First-principles data

We ran r2SCAN on HSE06 geometries on Au(Si)-O(i) in diamond cubic Si [Fd-3m] (charge 0, spin 1/2, about Cs symmetry, nucleus: Si with 1 O at 1.62 Å, 2 Si at 2.33 Å and 1 Au at 2.42 Å, 3.99 Å from the atom with the most spin) and found that its net spin within the atom's Voronoi cell is 0.009 electrons.